Simulation summary

orthorhombic Zr₆Fe₂In (Immm)
functional: DFT-r2SCAN
states at the Fermi level per eV per atom of its element (Zr 4d): 0.87
states at the Fermi level per eV per atom of its element (Fe 3d): 0.65
states at the Fermi level per eV per atom of its element (In 5s): 0.021
states at the Fermi level per eV per atom of its element (In 5p): 0.33

orthorhombic LiGaSnO₄ (Imma)
functional: DFT-r2SCAN
nearest neighbours (Li–O): 1.97 Å
nearest neighbours (Ga–O): 2.00 Å
nearest neighbours (Sn–O): 2.06 Å

orthorhombic MgAgAu (Cmcm)
functional: DFT-r2SCAN
states at the Fermi level: 0.24 per eV per atom

hexagonal La₂RhCuGe₂ (P6̄m2)
functional: DFT-r2SCAN
electrons per atom (filled shells, Cu 3d): 9.7
band centre from the Fermi level (filled shells, Cu 3d): -3.03 eV
electrons per atom (filled shells, Ge 4s): 1.4
band centre from the Fermi level (filled shells, Ge 4s): -8.49 eV
electrons per atom (filled shells, Ge 4p): 3.1
band centre from the Fermi level (filled shells, Ge 4p): -2.25 eV

tetragonal Fr₄TcO₅ (I4)
functional: r2SCAN shifted to the HSE06 gap
refractive index at long wavelengths: 1.96
electronic permittivity: 3.86
refractive index at 589 nm: 2.25
birefringence at long wavelengths: 0.139
birefringence at 589 nm: 0.437
onset of direct absorption at 1 per μm: 2.08 eV

Rb3Ba2NpS6 (C2/m)
functional: r2SCAN+rVV10
mean Bader charge (Rb): 0.80 e
mean Bader charge (Ba): 1.46 e
mean Bader charge (Np): 2.08 e
mean Bader charge (S): -1.24 e

rhombohedral Sn₂TeBr₂ (R3̄m)
functional: r2SCAN+rVV10 shifted to the HSE06 gap
calculated onset above band gap: 0.37 eV
onset of direct absorption at 10 per μm: 2.27 eV
direct absorption at 589 nm: 4.8 per μm
efficiency of an ideal solar cell 0.5 μm thick by direct absorption: 21.9 %

EuHfO3Cl (C2/m)
functional: DFT-r2SCAN
calculated band gap: 0.4 eV

monoclinic Ag₂Sb (C2/m)
functional: DFT-r2SCAN
density: 9.06 g/cm³

orthorhombic AcV₃O₉ (C222₁)
functional: DFT-r2SCAN
mean Bader basin volume (Ac): 22.3 Å³
mean Bader basin volume (V): 7.7 Å³
mean Bader basin volume (O): 18.6 Å³

monoclinic Ni₈Zn₂In (C2/m)
functional: DFT-r2SCAN
volume: 12 Å³ per atom

orthorhombic Ca₃Ag₂Zn₉ (Immm)
functional: DFT-r2SCAN
unscreened plasma energy of free electrons: 4.76 eV
least unscreened plasma energy over polarisations: 4.35 eV
lowest plasmon: 10.78 eV
plasmonic quality −ε1/ε2 at 633 nm: 1.1
sunlight absorbed by an opaque piece: 27 %
daylight through a 10 nm film: 28 %